Calculated properties

Q: What does r2SCAN meta-GGA give for vacancy-mediated Sb diffusion in Re (rhenium) [P63/mmc] (on Re's site, paired with a vacancy of Re) (remark: not checked against measurements)?
A: The activation energy for migration in the [001] direction is 2.06 eV, the upper bound on the migration barrier for three-dimensional diffusion is 2.09 eV, the peak energy of the highest impurity–vacancy exchange step, measured from the most strongly bound impurity–vacancy pair is 1.02 eV and the impurity–vacancy binding energy (positive if attractive) is 0.62 eV.

Q: What does PBEsol on r2SCAN geometries give for Re migration by the interstitial mechanism in Ti2N [P42/mnm] (remark: not checked against measurements; a lower, disordered structure isn't counted)?
A: The activation energy for migration in the [001] direction is 0.16 eV, the E_m (3D) is 0.57 eV and the dissolution energy of Re at the rate-limiting saddle point (reference: bulk rhenium) is 6.18 eV.

Task: estimate the r2SCAN meta-GGA result for vacancy-mediated Al diffusion in NiSi2 (nickel disilicide) [Fm-3m] (on Si's site, paired with a vacancy of Si) (remark: not checked against measurements; an upper bound; activation energies built on it missed their lab check).
Answer: E_m (3D) 1.42 eV and peak energy of the highest impurity–vacancy exchange step, measured from the most strongly bound impurity–vacancy pair 1.20 eV